ReSeTe, sheet by rev-vdW-DF2 -> density of electronic states g(E) within roughly 0.2 eV on either side of the Fermi level 0.704 states/eV per atom
MnSb$_{4}$ [Fmmm, #69] by r2SCAN -> ΔH$_{f}$ 0.06 eV atom⁻¹